Simulation summary

Formula & Case & Theory & Remark & Oxygen K-edge photoabsorption cross section at peak 1 of 3 [Mb] & O K-edge XAS peak cross-section (peak 2 of 3) [Mb] & Peak absorption cross section σ$_{peak}$ at the oxygen K edge (3rd peak out of 3) [Mb] \\
\hline
a-InGaZnO$_4$ cooled at a rate of 270 × 10¹² K/s & O atom (neighbours Ga at 1.79 Å (which has 4 O), Zn at 2.01 Å (5 O), In at 2.06 Å (6 O)), defect-free, quenched sample 8, 1 eV broadening, energy scale calibrated to ZnO's measured peak & r2SCAN with a full core hole & not checked against measurements; a learned potential made the glass & 0.97 & 0.60 & 0.57 \\